{"compound": "calcium gadolinium thorium arsenide (CaGd2ThAs4)", "space_group": "P2/m, monoclinic", "method": "r2SCAN+rVV10", "remark": "the magnetic order is undecided", "largest atomic moment [μB]": 7.03, "magnetisation [T]": 0.78, "size of the spin polarisation at Fermi level [%]": 75, "lead of parallel spins over the best other order [meV per magnetic atom]": 1}
{"compound": "YbRh3Ga2", "space_group": "P6/mmm", "method": "r2SCAN meta-GGA", "remark": "the magnetic order is undecided", "largest atomic moment [μB]": 0.30, "magnetisation [T]": 0.04, "size of the spin polarisation at Fermi level [%]": 57, "lead of parallel spins over the best other order [meV per magnetic atom]": 1}
{"compound": "MnAg2 intermetallic", "space_group": "P4/nmm, tetragonal", "method": "r2SCAN meta-GGA", "largest atomic moment [μB]": 3.92, "magnetisation [T]": 0.00, "size of the spin polarisation at Fermi level [%]": 0.00, "lead of parallel spins over the best other order [meV per magnetic atom]": -98}
{"compound": "lithium thallium cobalt fluoride (LiTl2CoF6)", "space_group": "Fm-3m, cubic", "method": "r2SCAN meta-GGA", "remark": "the magnetic order is undecided", "largest atomic moment [μB]": 3.09, "magnetisation [T]": 0.34, "lead of parallel spins over the best other order [meV per magnetic atom]": -3}
{"compound": "copper tantalum oxide (Cu3Ta2O8)", "space_group": "P-1, triclinic", "method": "r2SCAN+U", "largest atomic moment [μB]": 0.72, "magnetisation [T]": 0.00, "lead of parallel spins over the best other order [meV per magnetic atom]": -6}
{"compound": "Cu3Ga2CrO6", "space_group": "P63/mcm", "method": "r2SCAN+U", "largest atomic moment [μB]": 2.46, "magnetisation [T]": 0.00, "lead of parallel spins over the best other order [meV per magnetic atom]": -4}
{"compound": "copper tungsten molybdenum oxide (CuWMoO7)", "space_group": "C2, monoclinic", "method": "r2SCAN meta-GGA", "largest atomic moment [μB]": 0.62, "magnetisation [T]": 0.00, "lead of parallel spins over the best other order [meV per magnetic atom]": -24}
{"compound": "NbC8", "space_group": "P6/mmm", "method": "DFT (PBEsol)", "remark": "the magnetic order is undecided", "largest atomic moment [μB]": 0.11, "magnetisation [T]": 0.00, "size of the spin polarisation at Fermi level [%]": 0.00, "lead of parallel spins over the best other order [meV per magnetic atom]": -1}
{"compound": "LiMnF3", "space_group": "Pc", "method": "r2SCAN+U", "largest atomic moment [μB]": 4.22, "magnetisation [T]": 0.00, "lead of parallel spins over the best other order [meV per magnetic atom]": -13}
{"compound": "murdochite-type Mg6MnO8", "method": "r2SCAN+U", "largest atomic moment [μB]": 2.65, "magnetisation [T]": 0.00, "lead of parallel spins over the best other order [meV per magnetic atom]": -2}
{"compound": "MnFe3Ni4 intermetallic", "space_group": "I4/mmm, tetragonal", "method": "r2SCAN meta-GGA", "largest atomic moment [μB]": 3.53, "magnetisation [T]": 1.97, "size of the spin polarisation at Fermi level [%]": 58, "lead of parallel spins over the best other order [meV per magnetic atom]": 79}
{"compound": "UCdPN", "space_group": "P4/nmm, tetragonal", "method": "r2SCAN meta-GGA", "remark": "the magnetic order is undecided", "largest atomic moment [μB]": 1.63, "magnetisation [T]": 0.32}
{"compound": "Bi4Cr3RhO12", "space_group": "R3", "method": "r2SCAN+U", "largest atomic moment [μB]": 2.41, "magnetisation [T]": 0.14, "lead of parallel spins over the best other order [meV per magnetic atom]": -9}
{"compound": "copper palladium oxide (CuPd3O4)", "space_group": "P2/m, monoclinic", "method": "r2SCAN+U", "largest atomic moment [μB]": 0.66, "magnetisation [T]": 0.00, "size of the spin polarisation at Fermi level [%]": 0.00, "lead of parallel spins over the best other order [meV per magnetic atom]": -37}
{"compound": "MgVO3", "space_group": "Pnma", "method": "r2SCAN+U", "largest atomic moment [μB]": 0.78, "magnetisation [T]": 0.00, "lead of parallel spins over the best other order [meV per magnetic atom]": -13}
{"compound": "NaCa2GdFe4Ti8O24", "space_group": "Pm, monoclinic", "method": "r2SCAN+U", "remark": "the magnetic order is undecided", "largest atomic moment [μB]": 6.85, "magnetisation [T]": 0.19, "lead of parallel spins over the best other order [meV per magnetic atom]": -4}